Compound	System	Method	Remark	Result
Al_2 cluster on the clean distorted cubic TaN(100) surface	lowest-energy flat-lying configuration	DFT (PBEsol)	a soft, vacancy-free slab, unlike the real crystal	minimum Al–Al distance within the cluster 2.88 Å; nearest-neighbor distance to a surface N atom 1.97 Å; cluster net charge from Bader analysis 0.93 e; net spin magnetization of the cluster by Hirshfeld partitioning 0.0 μ_B; cluster–substrate binding energy excluding the relaxation of the detached cluster (positive = bound) 5.46 eV
low-density amorphous InGaZnO$_{4}$ (5.24 g/cm³)	O atom (bonded to 3 In and 1 Zn at 2.08 to 2.27 Å), non-defective cell, melt-quench realization 6	HSE06 on r2SCAN geometries	such values missed their lab check; a learned potential made the glass	¹⁷O quadrupolar coupling constant C_Q -2.24 MHz
gas-phase dissociative ionization e⁻ + InMe(NH2) → In(NH2)⁺ + CH3 + 2 e⁻	-	ωB97M-V//ωB97X-D3(BJ)	not checked against measurements	thermodynamic energy threshold E$_{thr}$ at 0 K 8.72 eV
wurtzite AlN co-doped with Mg (16.7% of cation sites) and Sn (16.7% of cation sites)	fully relaxed, single Al$_{32}$Mg$_{8}$Sn$_{8}$N$_{48}$ SQS	DFT (PBEsol)	-	ε$_{11}$^S (static, ⊥ c) 9.35; ε$_{33}$^S (static) 11.04